Simulation summary

AgTh3C in Cmcm; r2SCAN; spectral width of the hyperbolic regime 0.00 eV; mean ε2 over 800–2500 nm (interband only, no Drude term) 51
Zn5La in Cmmm; r2SCAN; spectral width of the hyperbolic regime 0.00 eV; mean ε2 over 800–2500 nm (interband only, no Drude term) 60
IrRh3 in P4/mmm; r2SCAN; spectral width of the hyperbolic regime 0.00 eV; mean ε2 over 800–2500 nm (interband only, no Drude term) 63
SrZn2In2 in I4/mmm; r2SCAN; spectral width of the hyperbolic regime 0.00 eV; mean ε2 over 800–2500 nm (interband only, no Drude term) 19